First-principles data

| formula | symmetry | system | method | remark | result |
|---|---|---|---|---|---|
| α-PdCl2(110) slab | - | reaction Pd(Me2amd)* + Cl* + H(Me2amd)(g) → Pd(Me2amd)2* + HCl(g) (Me2amd = N,N'-dimethylacetamidinate) at a top Pd atom (originally bonded to 4 Cl), 1.55 nm² supercell | HSE06-D3(BJ)//r2SCAN+rVV10 | not checked against measurements | reaction energy of the ligand uptake step 0.23 eV |
| dissociation of SiH3* into SiH2* and H* on the Si-terminated HfSi(210) surface (lattice parameters b < c < a) | - | - | rev-vdW-DF2 | this method missed its lab check | intrinsic activation energy of the surface step, from the adsorbed reactant 0.23 eV |
| HfZrO4 | Pc | Si on Hf's site next to a vacancy of Hf, polar orthorhombic phase, Hf and Zr in alternate (001) planes, charge -4, C1 symmetry, local vibrational mode: the 2nd highest of 3, mainly a stretch of O-Si | r2SCAN meta-GGA | its lab check passed, but had no case like this | Δω_harm (²⁸Si→³⁰Si at defect Si) -8.7 1/cm; Δω_harm (¹⁶O → ¹⁸O at an O site 1.65 Å from the defect Si) -22.5 1/cm |
| Al₈Mo₃ | C2/m | chlorine displaced off-center from the aluminum lattice site, the 4i Al site whose nearest neighbor is Al at 2.65 Å, cell with β = 101° | RPBE + defect scattering theory | not checked against measurements; only the initial slope, as a whole at.% may add far less; may not be converged with the cell's size | isotropic average of the dilute-limit defect resistivity per at.% 13400 μΩ cm per at.% |
| bare InP(110) | - | recoil ejection of In from the surface, kick 25° from the outward normal at a random open azimuth to the In atom, which has 3 In-P bonds to the surface and lies 0.64 Å below the highest atom, 1.47 nm² cell at 0 K | r2SCAN meta-GGA | not checked against measurements | energy to remove a neutral In atom to infinity without relaxation 5.93 eV |
| amorphous GaZnO_x (Ga/Zn = 2/1) | - | O atom (bonded to 3 Ga; 3.89 Å from the defect) at an O vacancy holding one H (charge +1; as H on metal; the missing O was bonded to 2 Ga and 1 Zn; nearest metals Ga at 1.7 Å, Zn at 1.8 Å, Ga at 3.0 Å, Zn at 3.3 Å and Ga at 3.5 Å) | r2SCAN meta-GGA | not checked against measurements; a learned potential made the glass; without the cell's charged background, about 0.2 eV higher per unit of positive charge; with the core hole its sign may differ | initial-state contribution to the O 1s binding energy shift from the average over O atoms in the defect-free film -0.09 eV; initial-state O 1s core-level shift (CLS) from the same atom's binding energy in the pristine structure -0.17 eV |
| Ru(cyclo[C(CHCH3)CHCHCHCH]) adsorbed on Ru/Si-terminated CsCl-type RuSi(110) precovered with 12.3 Si per nm² | - | 0.97 nm² cell | rev-vdW-DF2 | the surface itself rearranges | closest Ru(ads)–Si(surf) contact 2.29 Å; d_min(Ru_ads-Ru_surf) 3.09 Å; closest C(ads)–Si(surf) contact 1.97 Å; largest C-C bond length inside the adsorbate 1.53 Å; largest Ru-C bond length inside the adsorbate 2.48 Å |
| substitutional Ni on the Sc site at the Al3Sc(111)/Ti(0001) coincidence interface | - | 0.87 nm² of interface per solute atom, supercell with 1:4 surface cells, rotation angle 0°, in-plane strains in Ti of -1.6% and -1.6% | DFT (PBEsol) | the same calculation in r2SCAN missed its lab check; an idealized interface, with no sites tried inside the Ti; the conductor would break within itself first | Rice-Wang ΔW_sep per solute, solute retained on the cleaved Ti surface (< 0 embrittling) 1.51 eV |
| bare (11-20) face of 4H-SiC | - | C atom (bonded to H and 2 C, and to Si of the surface; one of 2 alike) of intact adsorbed aniline, surface coverage 0.93 nm⁻² | r2SCAN on r2SCAN+rVV10 geometries | - | ground-state partial charge on C from Bader analysis -0.63 e; final-state Bader charge of C, including the core-hole charge -1.34 e; screening electrons gained by the adsorbate with the core hole (Bader count, which overstates charge transfer) 0.41; range (max − min) of C 1s shifts over like atoms in the initial-state approximation 0.10 eV |
| amorphous GaZnO_x (Ga/Zn = 1/1) | - | O atom (bonded to 1 Ga and 3 Zn; 2.96 Å from the defect) at an O vacancy with one H 4.0 Å away (charge -1; as H on metal; the missing O was bonded to 2 Ga and 2 Zn; the metals nearest to the vacant site are Ga at 1.3 Å, Zn at 1.8 Å, Zn at 2.1 Å, Zn at 3.2 Å and Zn at 3.4 Å) | LAK on r2SCAN geometries | such values missed their lab check; a learned potential made the glass; metals trap two of the electrons | ¹⁷O quadrupolar coupling constant C_Q 2.64 MHz |
| gas-phase dissociation Y(NEtMe)2(OH) → Y(NEtMe)2 + OH | - | - | PBE0-D3(BJ)//ωB97X-D3(BJ) | not checked against measurements | bond dissociation energy at 0 K 5.21 eV |
| C-type Y2O3 | - | Al_Y-Al_Y complex, ground-state configuration in each charge state | DD-r2SCAN | the supercell may bias an open shell's anisotropy; unreliable, as a carrier is only weakly bound; not checked against measurements | (dE_f/dε_∥)_min over orientations, (001) biaxial strain, tension positive, q = -1, E_F = E_VBM 165 meV/%; maximum dE_f/dε over defect orientations for biaxial tensile strain in the (001) plane, q = -1, E_F at the VBM 261 meV/%; strain derivative of the defect formation energy for uniaxial stress along [110] (tensile strain positive), charge state -1, E_F at the VBM, minimum over defect orientations 18 meV/%; strain coefficient of the formation energy (tension positive) for uniaxial loading along [110] with free lateral relaxation, most positive over orientations, charge -1, Fermi level at E_V 157 meV/% |
| monoclinic HfO2 | - | Ta_Hf-Ca_Hf complex, charge -2, spin 1/2, about C1 symmetry, nucleus: O with 1 Ta at 2.04 Å and 2 Hf at 2.06 to 2.12 Å, 2.04 Å from the atom with the most spin | HSE06 hybrid DFT | the sign means little, as η is near 1 | ¹⁷O NQCC -1.71 MHz; quadrupole asymmetry parameter 0.95 |
| interstitially dissolved C at the Σ5 (310)[001] symmetric tilt GB of fcc Cu | - | GB coverage of one C atom per 0.20 nm², uniaxial strain along the GB normal at 0 K with no lateral strain, 40-site bicrystal supercell, shortest dimension 3.6 Å, 12 Å between GBs, zero strain at the solute-free bicrystal length, positive in tension | DFT (PBEsol) | - | normal stress σ_n (ε = 16.5%) 17.2 GPa; normal stress σ_n (ε = 18%) 12.1 GPa |
| CuAu-I ordered GaInAs2 | P-4m2, no. 115 | vanadium replacing Ga, chemically ordered alloy, most stable configuration at every charge state | DD-r2SCAN | not checked against measurements | minimum principal component of the elastic dipole tensor for q = 0 (positive = expansive) -0.2 eV; intermediate eigenvalue of the elastic dipole tensor in charge state 0 (positive for lattice expansion) 1.0 eV; maximum eigenvalue of the elastic dipole tensor P_ij for q = 0 (positive = expansive) 1.0 eV |
| 4H-SiC(11-20)/SiO2 interface structure | - | O atom (bonded to 3 Si at 1.81 to 1.84 Å; 0.4 Å from the defect's centre; 2.6 Å into the 4H-SiC from the interface) at a C vacancy (charge 0; 2.2 Å into the 4H-SiC from the interface) in a stack | PBEsol ΔSCF on HSE06 geometries | atoms' shifts narrowly missed their lab check; one small model of the interface; atoms move off their sites; includes this model's interface dipole | oxygen 1s binding energy minus its average over the interior of the amorphous SiO2 lacking the defect 0.65 eV; initial-state contribution to the O 1s core-level shift relative to the mean line position inside defect-free amorphous SiO2 2.27 eV; final-state term in ΔE_B(O 1s), taking the interior mean of the defect-free amorphous SiO2 as zero -1.62 eV |
| interstitial copper near the interface of SiO2 on Si3N4 | - | 0.5 Å into the amorphous SiO2 from interface 2, bonded to 2 N + 2 O at charge +2, bonded to 1 N + 1 O + 2 Si at charge -1 | TASK | one site in one model; a metastable level in HSE06; not converged with the cell's size; the same calculation in HSE06 missed its lab check | E(0/-1) − E_V, with E_V of amorphous Si3N4 2.81 eV |
| gaseous Si(OMe)3(Me-amd) | - | name: (N,N'-dimethylacetamidinato)trimethoxysilane | PBE0-D3(BJ)//ωB97X-D3(BJ) | not checked against measurements; the ion is at best metastable | vertical photodetachment energy of the anion 1.04 eV |
| MgF2(110) surface | - | ligand transfer F* + SiCl3(CH3) → Cl* + SiFCl2(CH3), which hands Cl to a top Mg atom (originally bonded to 5 F), 1.58 nm² supercell | rev-vdW-DF2//r2SCAN+rVV10 | r2SCAN+rVV10 missed its lab check on barriers; a more strongly bound state lies off this path | overall activation barrier including product desorption (maximum energy increase from any state to a subsequent one) 0.80 eV |
| amorphous InGaZnO_x (In/Ga/Zn molar ratio 2/1/3) | - | In atom (bonded to 5 O at 2.05 to 2.21 Å), melt-quench model no. 7, without defects | HSE06 on r2SCAN geometries | such values missed their lab check, which had only other elements; a learned potential made the glass | ¹¹⁵In C_Q 108 MHz |
| monoclinic ZrO2 | P21/c | Ge on Zr's site next to Ge on Zr's site, charge -1, spin 1/2, about C1 symmetry, nucleus: O with 3 Zr at 2.13 to 2.18 Å, 2.54 Å from the atom with the most spin | HSE06 hybrid DFT | this charge is never the stable one | principal component of A(¹⁷O) with the smallest absolute value -59.8 MHz; principal component of A(¹⁷O) with the second-largest magnitude -60.1 MHz; oxygen-17 hyperfine interaction tensor eigenvalue farthest from zero -98.3 MHz; core correction A_1c to the ¹⁷O Fermi-contact hyperfine coupling 9.88 MHz |
| scission of surface-bound SiF2N(CH3)2 into surface-bound N(CH3)2 and SiF2 on the Si/Ti termination of Ti5Si3(0001) | - | - | r2SCAN+rVV10//rev-vdW-DF2 | the same calculation in rev-vdW-DF2 missed its lab check; run without spin, with rev-vdW-DF2's change with spin added; the program warned about an electronic state; the barrier may be too low, as DFT didn't follow the whole path | intrinsic activation energy of the surface step, from the adsorbed reactant 1.42 eV |
| pristine Si0.5Ge0.5(100) with buckled dimers in a p(2×2) arrangement | - | C atom (bonded to H and 2 C, and to Si of the surface) of intact adsorbed RuCp2, surface coverage 0.82 nm⁻² | r2SCAN ΔSCF on r2SCAN+rVV10 geometries | not checked against measurements; one random arrangement of the alloy; partly dissociated, with a bond stretched by over 18% | core-level C 1s binding-energy shift (relative to C bonded to H, 2 C and Ru in gaseous RuCp2) -0.84 eV; initial-state part of the C 1s shift (relative to C bonded to H, 2 C and Ru in gaseous RuCp2) 1.09 eV; final-state (screening) part of the C 1s shift (relative to C bonded to H, 2 C and Ru in gaseous RuCp2) -1.93 eV |
| ZrCl4 on AlN(10-10) where each outermost Al holds one OH and each outermost N holds one H | - | adsorbed as the whole molecule, 1.08 per square nanometre | r2SCAN+rVV10 | the surface is metastable, as it has a lower form | shortest bond length between an Zr atom of the adsorbate and an O atom of the surface 2.26 Å; length of the shortest N-H···Cl H-bond, measured from the surface H atom to the acceptor 2.54 Å; largest-magnitude change in Zr-Cl bond length on adsorption (signed) 0.190 Å |